Simulation summary

- LiSi₁₁B₆ (#53): r2SCAN D_calc 2.30 g/cm3, decomposition energy ΔE_d (compound minus competing phases) 59 meV atom⁻¹, cohesive energy 5.05 eV/atom
- ordered Ge₀.₇₅Si₀.₂₅ (#156): r2SCANh computed direct gap E_g^dir 0.76 eV, bandgap calculated with spin–orbit coupling (SOC) 0.67 eV, D_calc 4.67 g/cm3, decomposition energy ΔE_d (compound minus competing phases) 24 meV atom⁻¹
- (NO)(AsF₆) (#146): HSE06 computed direct gap E_g^dir 5.18 eV
- MgTiTeO₆ (#102): r2SCAN+U, quasi-harmonic to first order average linear thermal expansion coefficient at room temperature (r2SCAN+U) 5.4 ppm/K, average linear CTE (300–1000 K, r2SCAN+U) 7.1 ppm/K, mode-averaged Gruneisen parameter ⟨γ⟩ at room temperature calculated with r²SCAN+U 1.05, product of volumetric thermal expansion coefficient and isothermal bulk modulus at room temperature (r2SCAN+U) 2.88 MPa/K